We ran r²SCAN+rVV10 on LiBeN in Pnma and found that its formation energy is -1.0 eV per atom.